Calculated properties

## TiSi2 in Fddd, dissolved Y, rich limits set by the pure elements or spontaneous vacancies, ignoring other compounds
RPBE on r2SCAN geometries results
remark: the same calculation in r2SCAN missed its lab check; this route is in doubt
activation energy for Ti-vacancy-mediated diffusion at equilibrium under Ti-rich conditions, referenced to the most stable site: 7.68 eV
Si-rich equilibrium activation enthalpy of diffusion via V_Ti, with its most stable site as the zero of energy: 5.59 eV